Computed values

[harmonic transition-state theory on optB88-vdW//rev-vdW-DF2] the reaction SiBr3I* → SiBr3* + I* on Si-terminated tetragonal MoSi2(112) (remark: the same calculation in rev-vdW-DF2 missed its lab check on barriers; an adsorbate has partly split): lg(k_fwd/s⁻¹) at 200 °C = 7.4, lg(k_fwd/s⁻¹) at 300 °C = 8.3, lg(k_fwd/s⁻¹) at 400 °C = 8.9
[harmonic transition-state theory on optB88-vdW//rev-vdW-DF2] CHCHCHCHC* dissociation into CHCHC* and C2H2* on Mo(321) (remark: the same calculation in rev-vdW-DF2 missed its lab check on barriers): lg(k_fwd/s⁻¹) at 200 °C = 5.3, lg(k_fwd/s⁻¹) at 300 °C = 6.7, lg(k_fwd/s⁻¹) at 400 °C = 7.6, log10 of the reverse rate constant in s⁻¹ at 300 °C, per site at unit coverages = 0.7
[harmonic transition-state theory on optB88-vdW//rev-vdW-DF2] cleavage of hydrogen from surface-bound CH3C(CH2)N, with CH2C(CH2)N and H both staying adsorbed, on NiSi2(111) terminated by silicon (remark: the same calculation in rev-vdW-DF2 missed its lab check on barriers): lg(k_fwd/s⁻¹) at 200 °C = 3.3, lg(k_fwd/s⁻¹) at 300 °C = 4.9, lg(k_fwd/s⁻¹) at 400 °C = 6.0, log10 of the reverse rate constant in s⁻¹ at 300 °C, per site at unit coverages = 4.3
[harmonic transition-state theory on rev-vdW-DF2] CH3C(O)CHO(a) → CH3C(O)CO(a) + H(a) on the Cu(111) facet (remark: this method missed its lab check on barriers): lg(k_fwd/s⁻¹) at 200 °C = 4.4, lg(k_fwd/s⁻¹) at 300 °C = 6.1, lg(k_fwd/s⁻¹) at 400 °C = 7.3, log10 of the reverse rate constant in s⁻¹ at 300 °C, per site at unit coverages = 8.8, log10 of the fraction of gas-phase collisions with the surface that lead to reaction at 300 °C = -3.1
[harmonic transition-state theory on RPBE//rev-vdW-DF2] PH2(a) → PH(a) + H(a) on the Rh(211) facet (remark: no saddle, as the path falls straight to the products): lg(k_fwd/s⁻¹) at 200 °C = 8.3, lg(k_fwd/s⁻¹) at 300 °C = 9.0, lg(k_fwd/s⁻¹) at 400 °C = 9.5, log10 of the reverse rate constant in s⁻¹ at 300 °C, per site at unit coverages = -0.8
[harmonic transition-state theory on RPBE//rev-vdW-DF2] reaction Ru(acac)2(CO)2* → Ru(acac)(CO)2* + acac* on Ru(0001) precovered with 1.9 acac per nm², 1.59 nm² cell, acac: acetylacetonate (remark: a lower path may have been missed; DFT didn't follow the whole path; may be too fast, as any rise to the separated fragments isn't counted; the reactant is unbound in this method, so this means little): lg(k_fwd/s⁻¹) at 200 °C = 4.7, lg(k_fwd/s⁻¹) at 300 °C = 6.4, lg(k_fwd/s⁻¹) at 400 °C = 7.5
[harmonic transition-state theory on RPBE//rev-vdW-DF2] the reaction cyclo[C(CH3)CH2CH2CH2CH2]* → cyclo[C(CH3)CH2CH2CH2CH]* + H* on Ir(111): lg(k_fwd/s⁻¹) at 200 °C = 9.4, lg(k_fwd/s⁻¹) at 300 °C = 10.1, lg(k_fwd/s⁻¹) at 400 °C = 10.5, log10 of the reverse rate constant in s⁻¹ at 300 °C, per site at unit coverages = 6.5
[harmonic transition-state theory on optB88-vdW//rev-vdW-DF2] surface reaction CH3CH2CH3(ads) → CH3CHCH3(ads) + H(ads) on C49-TiSi2(021) with Si termination (lattice parameters a < c < b) (remark: the same calculation in rev-vdW-DF2 missed its lab check on barriers): lg(k_fwd/s⁻¹) at 200 °C = -2.3, lg(k_fwd/s⁻¹) at 300 °C = 0.2, lg(k_fwd/s⁻¹) at 400 °C = 2.0, log10 of the reverse rate constant in s⁻¹ at 300 °C, per site at unit coverages = -1.4, log10 of the fraction of gas-phase collisions with the surface that lead to reaction at 300 °C = -11.8
[harmonic transition-state theory on optB88-vdW//rev-vdW-DF2] reaction of WCl* with H* forming W* and HCl* on W(110) (remark: the same calculation in rev-vdW-DF2 missed its lab check on barriers; only an estimate, as no saddle converged): log10 of the forward rate constant in site⁻¹ s⁻¹ at 200 °C and unit coverages = -11.3, log10 of the forward rate constant in site⁻¹ s⁻¹ at 300 °C and unit coverages = -7.0, log10 of the forward rate constant in site⁻¹ s⁻¹ at 400 °C and unit coverages = -3.9, log10 of the reverse rate constant in s⁻¹ at 300 °C, per site at unit coverages = 12.6
[harmonic transition-state theory on RPBE//rev-vdW-DF2] the reaction SiHCl3* → SiHCl2* + Cl* on Si-terminated Mo3Si(110) (remark: DFT didn't follow the whole path; the reactant is unbound in this method, so this means little): lg(k_fwd/s⁻¹) at 200 °C = 11.1, lg(k_fwd/s⁻¹) at 300 °C = 11.3, lg(k_fwd/s⁻¹) at 400 °C = 11.4
[harmonic transition-state theory on rev-vdW-DF2] reaction cyclo[C(CCH2)CCHCHCH]* → cyclo[C(C)CCHCHCH]* + CH2* on Ni/Si-terminated NiSi(111) (remark: this method missed its lab check on barriers; the barrier may be too low, as DFT didn't follow the whole path): lg(k_fwd/s⁻¹) at 200 °C = -2.3, lg(k_fwd/s⁻¹) at 300 °C = 0.5, lg(k_fwd/s⁻¹) at 400 °C = 2.5
[harmonic transition-state theory on rev-vdW-DF2] cleavage of hydrogen from surface-bound AlH2I, with AlHI and H both staying adsorbed, on Al3Ta(110) terminated by aluminum (remark: this method missed its lab check on barriers): lg(k_fwd/s⁻¹) at 200 °C = 6.2, lg(k_fwd/s⁻¹) at 300 °C = 7.5, lg(k_fwd/s⁻¹) at 400 °C = 8.5, log10 of the fraction of gas-phase collisions with the surface that lead to reaction at 300 °C = 0.0
[harmonic transition-state theory on r²SCAN+rVV10//rev-vdW-DF2] adsorbed-state conversion of Ti(NH2)F2 into Ti(HF)(NH)F on (100)-oriented TiN with nitrogen/titanium surface termination (remark: the same calculation in rev-vdW-DF2 missed its lab check on barriers; only an estimate, as no saddle converged): lg(k_fwd/s⁻¹) at 200 °C = -11.1, lg(k_fwd/s⁻¹) at 300 °C = -6.6, lg(k_fwd/s⁻¹) at 400 °C = -3.5, log10 of the reverse rate constant in s⁻¹ at 300 °C = 12.7
[harmonic transition-state theory on RPBE//rev-vdW-DF2] AlH(CH3)Cl* ⟶ Al(CH3)Cl* + H* at the Al-terminated (110) facet of γ-phase TiAl: lg(k_fwd/s⁻¹) at 200 °C = 12.5, lg(k_fwd/s⁻¹) at 300 °C = 12.7, lg(k_fwd/s⁻¹) at 400 °C = 12.8, log10 of the reverse rate constant in s⁻¹ at 300 °C, per site at unit coverages = 8.7, log10 of the fraction of gas-phase collisions with the surface that lead to reaction at 300 °C = 0.0
[harmonic transition-state theory on r²SCAN+rVV10//rev-vdW-DF2] Me-amd loss from adsorbed Al(Me-amd)(C2H5)2, giving Al(C2H5)2* + Me-amd*, on Al/Ir-terminated IrAl(110), Me-amd: N,N'-dimethylacetamidinate (remark: the same calculation in rev-vdW-DF2 missed its lab check on barriers): lg(k_fwd/s⁻¹) at 200 °C = 11.9, lg(k_fwd/s⁻¹) at 300 °C = 12.2, lg(k_fwd/s⁻¹) at 400 °C = 12.4, log10 of the reverse rate constant in s⁻¹ at 300 °C, per site at unit coverages = 8.9, log10 of the fraction of gas-phase collisions with the surface that lead to reaction at 300 °C = 0.0
[harmonic transition-state theory on RPBE//rev-vdW-DF2] the reaction N2H4* → NH2NH* + H* on Mo/N-terminated β-Mo2N(001): lg(k_fwd/s⁻¹) at 200 °C = 8.0, lg(k_fwd/s⁻¹) at 300 °C = 8.9, lg(k_fwd/s⁻¹) at 400 °C = 9.5, log10 of the reverse rate constant in s⁻¹ at 300 °C, per site at unit coverages = 3.2, log10 of the fraction of gas-phase collisions with the surface that lead to reaction at 300 °C = -1.7
[harmonic transition-state theory on optB88-vdW//rev-vdW-DF2] the reaction Ni(CH2CHCH2)(CH2CHCH)* → Ni(CH2CHCH2)* + CH2CHCH* on Ni(111) (remark: the same calculation in rev-vdW-DF2 missed its lab check on barriers; the saddle has no imaginary mode on a rigid slab): lg(k_fwd/s⁻¹) at 200 °C = 7.1, lg(k_fwd/s⁻¹) at 300 °C = 7.9, lg(k_fwd/s⁻¹) at 400 °C = 8.6, log10 of the reverse rate constant in s⁻¹ at 300 °C, per site at unit coverages = 10.0
[harmonic transition-state theory on RPBE//rev-vdW-DF2] Hf(NH2)Br* dissociation to Hf(NH)Br* + H* on the HfN(100) surface exposing both Hf and N (remark: the program warned about an electronic state; the barrier may be too low, as DFT didn't follow the whole path): lg(k_fwd/s⁻¹) at 200 °C = 5.6, lg(k_fwd/s⁻¹) at 300 °C = 6.9, lg(k_fwd/s⁻¹) at 400 °C = 7.8, log10 of the reverse rate constant in s⁻¹ at 300 °C, per site at unit coverages = 1.5
[harmonic transition-state theory on RPBE//rev-vdW-DF2] H-elimination step cyclo[CH(SiH3)CHCHCHCH]* → cyclo[CH(SiH2)CHCHCHCH]* + H* on a CoSi2(110) slab with Co/Si termination (remark: it probably has a faster way to split; DFT didn't follow the whole path): lg(k_fwd/s⁻¹) at 200 °C = 8.1, lg(k_fwd/s⁻¹) at 300 °C = 8.8, lg(k_fwd/s⁻¹) at 400 °C = 9.3, log10 of the reverse rate constant in s⁻¹ at 300 °C, per site at unit coverages = 4.3, log10 of the fraction of gas-phase collisions with the surface that lead to reaction at 300 °C = -8.8